Computed values

Calculations on ZrRhAs (F-43m) with HSE yield a theoretical maximum gap around the Fermi energy of 1.791 eV and a theoretical energy separation between the highest filled and lowest empty states of 1.791 eV.